Simulation summary

When the (100) LaRhNiAl2 surface in No. 129 (8.5 Å thick layer) is calculated with r²SCAN+rVV10, the work function is 3.85 eV.

When the (101) Sr2PdIn2Sn4 surface in No. 139 (22.7 Å thick layer) is calculated with r2SCAN, the work function is 3.81 eV.

When the (100) ZrTa2Si2 surface in No. 127 (10.3 Å thick layer) is calculated with SOGGA, the work function is 4.34 eV.

As measured, Mo2C (phase not stated) has a work function of 4.74 eV. When the (010) surface plane of molybdenum hemicarbide (Mo2C) in No. 58 (13.0 Å thick layer) is calculated with r2SCAN, the work function is 3.71 eV.

We ran PBEsol on the (10-11) Ag4Cu surface in No. 166 (9.8 Å thick layer) and found that its work function is 4.34 eV.

We ran AM05 on a (100) slab of Nb2Au (thickness ≈ 8 Å) and found that its work function is 3.29 eV.

When the (100) surface of ScAuAg in P4/nmm (5.3 Å film) is calculated with mTASK, the work function is 3.01 eV.

We ran HISS on the (100) Au4Cu4In surface in No. 87 (12.1 Å thick layer) and found that its work function is 4.72 eV.

When the (100) ScTiN surface in No. 62 (5.3 Å thick layer) is calculated with PBEsol (remark: doubtful: the cells may differ in a second way, such as a distortion that only some of them made, so their differences needn't come from the stated change), the work function is 3.29 eV.

When the (101) Nb2PdSi2 surface in No. 127 (12.7 Å thick layer) is calculated with PBEsol, the work function is 4.00 eV.

We ran rVV10 on a 2D sheet of AsP3 in No. 6 (thickness of 4 layers) (remark: doubtful) and found that its work function is 4.32 eV.

We ran HSE06 on the (010) surface of Si2CGe in C2/m (5.3 Å film) and found that its work function is 4.57 eV.